Calculated properties

## NaLi$_2$YH$_6$ (Fm$\bar{3}$m)
PBE results
E$_f$: -0.35 eV/atom

## 3C-C (thickness 16 µm, doping 4e15 cm⁻³)
Golden-rule ionisation rates on PBE orbitals with energies corrected to HSE06 results
E$_{th}$,h: 7.74 eV

## LaIrAl (P4/nmm)
r2SCAN results
net magnetization: 0.00 Bohr magnetons per atom

## ordered PbGe$_{0.5}$Si$_{0.5}$O$_3$ (P$\bar{3}$1c), (0001) face, against: CdTe
band alignment (HSE06, as a correction to r2SCAN+rVV10) results
barrier height for electron injection from CdTe (HSE06): 2.70 eV
hole barrier height Φ$_h$ from CdTe (HSE06): -0.72 eV
lowest carrier injection barrier from CdTe calculated with the HSE06 hybrid functional: -0.72 eV

## ZnSe–ZnS alloy (10% ZnS) doped with N to 10^16 cm⁻³ and grown at 1000 °C at anion share 0.4
VASP (PBEsol with hybrid band edges) results
log10 of the hole concentration in cm⁻³: 15.96
log₁₀(compensating charge density/cm⁻³): 14.87
supersaturation in energy terms: -0.270 eV

## SmCoGe$_2$ (Cmcm), (131) face
RPBE results
E$_{ads}$(H) from RPBE: -0.25 eV
E$_{ads}$(N) from RPBE: -0.02 eV
RPBE adsorption energy difference E$_{ads}$(H) − E$_{ads}$(N): -0.23 eV

## BaPtSi3 (I4mm)
r2SCAN results
volume per atom: 19.7 Å³ per atom

## Mo$_3$N$_2$S$_6$ (Amm2)
r2SCAN+D4 results
volume per atom: 22.8 Å³ per atom